First-principles data

r2SCAN meta-GGA run on Cu_Al at the Σ3 (111)[1-10] STGB in CsCl-type NiAl, substitutional at the most open Al site, one solute per 0.57 nm² (remark: not checked against measurements) finished: solute segregation energy, referenced to a substitutional site in bulk NiAl (negative values favour segregation) = 0.16 eV